## wurtzite aluminum nitride, Mo-for-Al substitution (Mo_Al), charge 0, spin 1/2, about Cs symmetry, nucleus: Al with 4 N at 1.88 to 1.89 Å, 3.13 Å from the atom with the most spin, mean of 2 alike
PBEsol on HSE06 geometries results
remark: the ground state is unsure; the isotropic part lacks core polarization
isotropic ²⁷Al hyperfine coupling a: 17.6 MHz
axial ²⁷Al hyperfine coupling b (A∥ = a + 2b): 1.64 MHz

## theta-alumina (C2/m), Si-for-Al substitution (Si_Al), charge 0, spin 1/2, on the Al site with 4 O at a mean 1.77 Å, about C1 symmetry, nucleus: Al with 4 O at 1.77 to 1.83 Å, 2.56 Å from the atom with the most spin
hybrid DFT (HSE06) results
remark: this charge is never the stable one; the isotropic part lacks core polarization
isotropic ²⁷Al hyperfine coupling a: 144 MHz
axial ²⁷Al hyperfine coupling b (A∥ = a + 2b): 15.2 MHz